First-principles data

| Formula | Space group | Case | lab value | Theory | Remark | Formation energy [eV/atom] |
|---|---|---|---|---|---|---|
| BaCaSbBr | R-3m | - | - | LAK | - | -1.73 |
| SrTaNO$_{2}$ | Ima2 | - | - | SCAN+rVV10 | doubtful: it includes the strain energy of another functional's geometry | -2.74 |
| RePtS$_{2}$Se$_{2}$ | Cm | - | - | HSE06+D3(BJ) | doubtful: it includes the strain energy of another functional's geometry | -0.17 |
| FeNi$_{5}$As | P4/mmm | - | - | PET-OMat-S (machine-learned potential) | - | -0.11 |
| VNi | Pm-3m | - | - | RPA@PBEsol | doubtful: it includes the strain energy of another functional's geometry | -0.02 |
| Bi2CN2O2 | P-3m1 | - | - | RPA@r2SCAN | - | -0.44 |
| Ba$_{3}$Tb$_{2}$O$_{5}$Cl$_{2}$ | I4/mmm | - | - | SevenNet-l3i5 (machine-learned potential) | - | -3.00 |
| Mn$_{2}$Zr$_{2}$CGe$_{2}$ | I4/mmm | - | - | LDA | - | -0.66 |
| ZnIn2Se4 | R3m | - | - | vdW-DF2 | - | -0.52 |
| VPt$_{2}$SSe$_{5}$ | P3m1 | - | - | r2SCAN+D3(BJ) | - | -0.58 |
| La$_{2}$TiAlSe$_{6}$ | Fm-3m | - | - | GGA-PBEsol | - | -1.21 |
| CdSnBi$_{2}$ | Fm-3m | - | - | MS-PBEl | - | 0.10 |
| BaPbI | R-3m | - | - | rev-vdW-DF2 | - | -1.27 |
| ZnAl4As4S | R3m | - | - | optB86b-vdW | - | -0.57 |
| CaLa$_{2}$SnO$_{6}$ | R-3 | - | - | r²SCAN | - | -3.14 |
| Ag$_{3}$Sn$_{4}$ | P-3m1 | - | - | r²SCAN | - | 0.15 |
| Ba$_{3}$Sc$_{2}$Cu$_{2}$O$_{5}$S$_{2}$ | I4/mmm | - | - | LAK | doubtful: it includes the strain energy of another functional's geometry | -2.68 |
| Cu$_{5}$SnGe | P4/mmm | - | - | PET-OMat-S (machine-learned potential) | - | 0.06 |
| YOs$_{2}$GeP | I4mm | - | - | GGA-PBEsol | - | -0.67 |
| AuGaTe$_{2}$ | I-42d | - | - | LDA | - | -0.20 |
| Mg3S2Se | P-4m2 | - | - | HSE06 | - | -1.50 |
| InLuGe$_{2}$O$_{7}$ | C2/m | - | - | GGA-PBEsol | - | -2.20 |
| α-indium(III) telluride | - | - | In2Te3 (cubic, F-43m): formation enthalpy = -191 kJ/mol, or -0.396 eV/atom | BEEF-vdW | - | -0.28 |
| La$_{2}$N$_{3}$ | P-3m1 | - | - | r²SCAN | - | -0.46 |
| HfTaW2Si4 | Pmmm | - | - | PET-OMat-S (machine-learned potential) | - | -0.08 |
| CoNi$_{3}$SiGe | P3m1 | - | - | LDA | - | -0.38 |
| Sr4Ni3PtIn4 | Pm | - | - | GGA-PBEsol | - | -0.38 |
| Al$_{4}$BAs$_{3}$Sb$_{2}$ | Cm | - | - | r²SCAN | - | -0.29 |
| Sc$_{2}$GeSe$_{4}$ | P1 | P1 order with 50% unlike pairs | - | PET-OMat-S (machine-learned potential) | - | -1.24 |
| Cs2NbI6 | Fm-3m | - | - | r²SCAN | - | -1.30 |
| Rb$_{2}$LiCrI$_{6}$ | P-3m1 | - | - | GGA-PBEsol | - | -1.18 |
| PuNi3-type YNi$_{3}$ | - | - | - | SevenNet-l3i5 (machine-learned potential) | - | -0.42 |